| Formula | Symmetry | Case | Functional | Remark | Result |
|---|---|---|---|---|---|
| (2×1)-reconstructed Si0.5Ge0.5(100) with each dimer atom capped by a single H | - | reacted CF2 (inserted into a surface Ge-Si bond), at a coverage of 0.82/nm² | r²SCAN on r²SCAN+rVV10 geometries | one random arrangement of the alloy; other products may be lower | adsorption-induced vacuum level shift ΔE_vac (relative to the surface without adsorbate) 0.33 eV |
| freestanding (11-20)-oriented α-Ga2O3 (corundum structure, R-3c) film 7 cation layers thick | - | orientation given in the axes of a 5.0 × 5.0 × 13.4 Å cell, both faces clean | one-shot HSE06 on r²SCAN+rVV10 orbitals and geometries | not checked against measurements | E_surf (mean of both faces) 1.42 J/m²; energy relative to the bulk β (C2/m) phase 318.2 meV per cation; energy of the crystal that it was cut from relative to the bulk β (C2/m) phase 72.4 meV per cation |
| gaseous SnCl2(NEt2) | - | name: dichloro(diethylamido)tin | ωB97X-D3(BJ) | - | zero-point vibrational energy 3.832 eV |
| 2H-Se2W | P63/mmc | Pb substitutional on W | DD-RSH-CAM | - | no-phonon line energy for electron trapping by the defect in charge state 0 0.90 eV; reorganisation energy λ for electron capture by a centre of charge 0 0.05 eV; PL peak position for radiative electron capture by the 0 charge state 0.85 eV; luminescence band width at 300 K for capture of an electron by the defect with charge 0 0.12 eV |
| reaction Al(N(CH3)2)3* → Al(N(CH3)2)2* + N(CH3)2* on Al-terminated θ-CuAl2(001) | - | - | r²SCAN+rVV10//rev-vdW-DF2 | the same calculation in rev-vdW-DF2 missed its lab check | reaction barrier measured from the adsorbed reactant 1.09 eV; apparent activation energy relative to the gas-phase reactant -1.83 eV |
| wurtzite Al0.75Sc0.25N with 12.5% Y on the cation sublattice | - | zero stress, one Al30Sc12Y6N48 special quasirandom structure (SQS), single-domain | DFT-HSE06 | the same calculation in r2SCAN+rVV10 missed its lab check | d33 24.5 pm/V; d31 -9.1 pm/V; d15 -2.7 pm/V; d33,f piezo coefficient of a clamped thin film (c-axis direction) 12.86 pm/V |
| a-HfO2 slab with 6.7 surface OH per nm² | - | reaction O-H* + PH2(tBu) → O-PH(tBu)* + H2 (PH2(tBu) = (tert-butyl)phosphine), 1.19 nm² surface unit cell | HSE06-D3(BJ)//r²SCAN+rVV10 | r2SCAN+rVV10 missed its lab check on barriers; one patch of a glass that a learned potential made; other bonds change too | activation energy from the adsorbed state 2.18 eV; TS energy relative to separated reactants 0.95 eV |
| (Al + Cl)-doped rutile TiO2 (8-f.u. cell, 1 Ti replaced with Al, 1 O replaced with Cl) | - | lowest-energy arrangement identified, zero stress, space group Cm (No. 8), axes of the ideal rutile cell with a ≤ b | DFT-PBEsol | the same calculation in PBEsol on the r2SCAN+rVV10 structure missed its lab check | electronic contribution to the permittivity along a 6.11; ion-clamped dielectric constant along b 6.11; high-frequency dielectric constant along c 7.28 |
| aqueous [Cu(HPO4)(H2O)4] complex | - | square pyramidal, doublet, ligand bound by 1 phosphoryl O, protonated at phosphoryl O; ligand, in any protonation state: phosphate | B3LYP-D4/C-PCM with 12 explicit outer waters | - | average Cu–O bond distance for coordinated phosphoryl groups 1.941 angstrom; ⟨r(Cu–OH2)⟩ 2.097 angstrom; no. of H-bonds donated to outer H₂O 7; n_HB accepted from outer-shell waters 6 |
| wurtzite GaN | - | Pd substitutional on Ga | r²SCAN with HSE06 band edges | - | ZPL position for hole capture by a center of charge -1 2.28 eV; Franck-Condon shift d_FC for capture of a hole by a center of charge -1 0.51 eV; mean energy of the phonons coupled to hole capture by a centre of charge -1 54 meV; HR factor S, lower limit (h⁺ capture, charge state -1) 9.5; classical barrier height E_b for nonradiative h⁺ capture at q = -1 1.52 eV; luminescence band width at 300 K for capture of a hole by the defect with charge -1 0.44 eV |
| the gas-phase dissociative ionization e⁻ + SiHFBrI → SiFBrI⁺ + H + 2 e⁻ | - | - | B2GP-PLYP-D3(BJ)//ωB97X-D3(BJ) | not checked against measurements | thermochemical threshold E_th(0 K) 11.38 eV |
| bare Ru(0001) | - | N atom (in C10H24N3W; bonded to 2 C and W) of reacted W(NtBu)2(NMe2)2 (split into C10H24N3W (on Ru) and C2H6N (on Ru)), coverage 0.63 per nm² | PBEsol ΔSCF on r²SCAN+rVV10 geometries | its lab check passed, but had no case like this; other products may be lower | N 1s binding energy (referenced to the Fermi level, calibrated to one measured line) 398.33 eV |
| gaseous GeS2 | - | name: germanium disulfide | CCSD(T)//ωB97X-D3(BJ) | - | vertical ionization potential 10.02 eV |
| amorphous Ru65C35 | - | melt-quenched | r²SCAN on PBEsol geometries | some light atoms bonded to each other; not fully relaxed; a learned potential made the glass | approximate ruthenium share of the summed partial densities of states at the Fermi energy 97 %; approximate carbon share of the summed partial densities of states at the Fermi energy 3 % |
| unfunctionalized Cu2O(111) | - | ordered monolayer of the sulfonic acid C6H6O3S (R-SO3H → RSO3* + H*, R = phenyl, H* on a surface anion), areal density 3.23 nm⁻², 1-molecule supercell | rev-vdW-DF2 | this kind of calculation missed its lab check; a non-stoichiometric surface may be more stable; includes a rearrangement of the surface | monolayer thickness (top atom of the uncoated surface to top atom of the molecules, excluding H) 5.9 angstrom |
| CsCl-type BeRh | - | - | RPBE + Boltzmann transport | the same calculation in r2SCAN missed its lab check | electron mean free path λ at 295 K, from the ρλ product and the phonon-limited resistivity 8.34 nm; electronic mean free path at 295 K, weighted by contribution to the current 9.08 nm |
| the aqueous cleavage of the Si-Cl bond of Si(SiH3)3-Cl (a cluster model of silicon after a halogen's etch) by HO2⁻ (keeping its O-O bond) | - | 3 further explicit waters, etchant at 1 mol/L, associative path | PBE0-D3(BJ)/SMD//B3LYP-D4 | this method missed its lab check; no saddle was found, so a constrained structure stands in for it; in ωB97M-V/SMD it lies below a neighboring minimum, so is no barrier from that side | Gibbs free energy of the first transition state (Si-O bond formation) relative to the separated reactants at 25 °C 29.6 kJ mol⁻¹ |
| T-phase (P42/nmc) ZrO2 (101) film with 5 layers of metal ions and vacuum on both sides | - | indices for (a, b, c) = (3.6, 3.6, 5.2) Å, 3 NH3(ads) per 45 Å² on each side | r²SCAN+rVV10 | not checked against measurements | bulk energy of the parent phase with respect to monoclinic P21/c bulk 60.9 meV per cation |
| GePdTi | P-62m | geometry optimized at the r²SCAN level | r²SCAN with spin–orbit coupling | - | ballistic-limit conductance per cross-sectional area, current crossing the (0001) plane 0.161 ×10¹⁵ S/m²; ballistic-limit conductance per cross-sectional area, current crossing the (10-10) plane 0.118 ×10¹⁵ S/m²; ballistic-limit conductance per cross-sectional area, current crossing the (11-20) plane 0.120 ×10¹⁵ S/m²; ballistic-limit conductance per cross-sectional area, current crossing the (10-11) plane 0.154 ×10¹⁵ S/m² |
| tetragonal polymorph of ZrO2 (P42/nmc) with 12.5% of its cations replaced by La, one cation plane normal to the polar phase's b axis being filled before the adjacent one is started, and 3.12% of its O sites left vacant to balance the charge | - | Zr28La4O62 cell at its equilibrium lattice parameters | HSE06 on r²SCAN+rVV10 geometries | not checked against measurements; the tetragonal cell is distorted, and is tetragonal only on average | calculated VBM–CBM gap (counting any defect levels) 5.33 eV |
| 4H-CSi | - | interstitial Ta | DFT-HSE06 | a lower state may be missing; this method missed its lab check on levels | luminescence band width at 300 K for capture of a hole by the defect with charge +1 0.41 eV |
| cleavage of the Si–H bond in SiH(SiH3)2-H (Si cluster model) by aqueous OH⁻ | - | plus 2 explicit H2O, etchant conc. 1 M, proceeding associatively | ωB97M-V/SMD//B3LYP-D4 | this method missed its lab check | electronic energy of the reactant complex relative to the isolated reactants -19.6 kJ mol⁻¹; electronic energy of the first transition state (Si-O bond formation) relative to the separated reactants -20.8 kJ mol⁻¹; relative electronic energy of the first intermediate (adduct, separated reactants = 0) -32.8 kJ mol⁻¹; electronic energy of the post-cleavage intermediate Int2 (new ligand on the central atom) relative to the separated-reactant asymptote 4.3 kJ mol⁻¹; ΔE_el of the H-transfer transition state TS3 vs. separated reactants 9.8 kJ mol⁻¹; E_elec(PC) rel. to isolated reactants -91.8 kJ mol⁻¹ |
| α-quartz O2Si | - | Y substitutional on Si, net magnetization 1 μB (q = 0), 0 μB (q = -1) | DFT-HSE06 | it has rearranged away from the named sites; one vibration describes it poorly; such values missed their lab check | Huang–Rhys factor in charge state 0, starting from the geometry of charge state -1 32; effective phonon frequency ħΩ for charge state 0 in the 0/-1 configuration coordinate diagram 20 meV; Huang–Rhys factor in charge state -1, starting from the geometry of charge state 0 100; effective phonon frequency ħΩ for charge state -1 in the 0/-1 configuration coordinate diagram 24 meV; luminescence band width at 0 K for capture of an electron by the defect with charge 0 0.54 eV |
| otherwise H-covered Si(110) | - | band of the Si-H stretch of SiH bonded to three Si (2 modes per cell) at the reacting site before the step AsH3(g) → AsH2* + H* (at two bonded surface atoms (bare Si and bare Si)), 1.3 nm² cell | r²SCAN+rVV10 | - | average length of the stretching bonds 1.496 angstrom; Cartesian IFC between the bonded atoms in the bond direction 15.7 eV/Å² |
| loss of O⁻ from RuOI2 on gas-phase electron attachment to leave neutral RuI2 | - | - | r²SCAN-D4//ωB97X-D3(BJ) | not checked against measurements; a ground state's spin is unsure | thermochemical threshold E_th(0 K) 3.27 eV |
| W | Im-3m | O migration by the interstitial mechanism, at the highest saddle for diffusion in three dimensions, O next to 5 W | DFT-r2SCAN | - | energy ħω of the lower of the two O modes transverse to the diffusion path (frozen lattice) 57 meV; energy ħω of the higher of the two O modes transverse to the diffusion path (frozen lattice) 106 meV |
| gas-phase dissociation Si(NEt2)(OMe)3⁺ → Si(OMe)3 + NEt2⁺ (rearranged) | - | - | ωB97M-V//ωB97X-D3(BJ) | not checked against measurements | E_diss at 0 K 1.99 eV |
| a-TiO2 slab with 4.1 surface OH per nm² | - | reaction O-H* + MoO2Cl2 → O-MoO2Cl* + HCl at a full inhibitor layer of bis(dimethylamino)dimethylsilane (bound by SiMe2(NMe2)2 + H* → SiC4H12N* + C2H7N; 2.0 per nm²), less one molecule per cell,, 1.46 nm² surface unit cell | r²SCAN+rVV10 | one patch of a glass that a learned potential made | d(H–Cl) of the reacting pair at the TS 1.55 angstrom; d(Mo–O) of the reacting pair at the TS 1.97 angstrom; d(O–H) of the reacting pair at the TS 1.20 angstrom; d(Mo–Cl) of the reacting pair at the TS 2.91 angstrom |
| gaseous Ni(CO)2(PF3) | - | name: dicarbonyl(trifluorophosphine)nickel | ωB97X-D3(BJ) | - | Ni–C distance (center to ligand) 1.807 angstrom; r(Ni-P) 2.093 angstrom; θ(C–Ni–C) 123 degrees; smallest C–Ni–P valence angle 117 degrees; widest angle at nickel between Ni–C and Ni–P bonds 120 degrees |
| InGaZnO4 (amorphous, low density, 5.24 g/cm³) | - | O atom (neighbours Zn at 1.86 Å (which has 4 O), In at 2.17 Å (6 O), Ga at 2.21 Å (5 O), In at 2.21 Å (5 O); 2.59 Å from the defect) at an O vacancy (charge +1; the missing O was bonded to 2 In and 2 Zn; nearest metals In at 1.8 Å, In at 2.1 Å, Zn at 2.2 Å, Zn at 2.3 Å and Ga at 3.4 Å) | DFT-r2SCAN | not checked against measurements; a learned potential made the glass; this form is never the stable one in HSE06 | A_iso(¹⁷O) -35.7 MHz; oxygen-17 principal hyperfine parameter A of smallest magnitude -27.1 MHz; oxygen-17 principal hyperfine parameter A of intermediate magnitude -27.6 MHz; oxygen-17 principal hyperfine parameter A of largest magnitude -52.4 MHz |
| gaseous IrCp(C2H4)⁺ | - | doublet, cation of: (cyclopentadienyl)(ethylene)iridium | ωB97X-D3(BJ) | - | zero-point vibrational energy 3.786 eV |
| GaMe3 adsorbed on amorphous Si3N4 with 4.3 NH2 and 4.3 NH per nm² | - | intact molecule, surface coverage 0.86 nm^-2 | rev-vdW-DF2//r²SCAN+rVV10 | not checked against measurements; one small patch, and a learned potential made the glass; the surface is metastable, as it has a lower form | adsorption energy (negative if bound) -1.07 eV |